1. OH-terminated amorphous SiO<sub>2</sub> (4.1 OH nm⁻²), reaction O-H* + AlCl3 → O-AlCl2* + HCl at a full inhibitor layer of (dimethylamino)trimethylsilane (bound by SiMe3(NMe2) + H* → SiC3H9* + C2H7N; 2.8 per nm²), less one molecule per cell,, 1.45 nm² supercell: rev-vdW-DF2//r2SCAN+rVV10 (remark: not checked against measurements; one patch of a glass that a learned potential made; the slab has a lower form) transition-state energy (relative to the separated reactants) -0.63 eV, activation barrier (from the adsorbed state) 0.66 eV, shift of the transition-state energy by the inhibitor (inhibited less uninhibited surface, each at its best site) 0.35 eV, reaction energy (from the separated reactants to the adsorbed products) -1.15 eV, reaction energy (from the separated reactants to the separated products) -0.78 eV
2. β-Si<sub>3</sub>N<sub>4</sub>(0001) terminated with 6.0 NH<sub>2</sub> and 6.0 NH groups per nm², reaction N-H* + ZrCl4 → N-ZrCl3* + HCl (first ligand exchange), 1.50 nm² surface cell: ωB97M-V//r2SCAN+rVV10 with a CCSD(T) cluster correction (remark: r2SCAN+rVV10 missed its lab check on barriers; a higher saddle may lie on the way) transition-state energy (relative to the separated reactants) -0.64 eV, reverse barrier (from an intermediate) 0.69 eV